{"compound": "a shorted capacitor of polar (Pca21) ZrO2 (111) between Ir(111) electrodes", "system": "6 cation planes thick, fcc Ir strained to fit the film, abrupt single-domain model, polarization counted from cubic fluorite", "method": "r2SCAN+rVV10", "remark": "the same calculation in HSE06 missed its lab check", "conduction-band offset from the electrode Fermi level (P away from the interface) [eV]": 1.89, "n-type SBH (polarization into the interface) [eV]": 2.09, "hole Schottky barrier height with polarization pointing away from the interface [eV]": 2.49, "hole Schottky barrier height with polarization pointing toward the interface [eV]": 2.29}